DFT results

| crystal | space group | system | method | remark | ¹¹⁵In nuclear quadrupole coupling constant [MHz] |
|---|---|---|---|---|---|
| bixbyite indium oxide | No. 206 | Ir_In center, charge +1, spin 1/2, on the In site with 6 O at a mean 2.18 Å, about Ci symmetry, nucleus: In with 6 O at 2.11 to 2.29 Å, 3.35 Å from the atom with the most spin, mean of 2 alike | PBEsol on HSE06 geometries | the sign means little, as η is near 1 | -144 |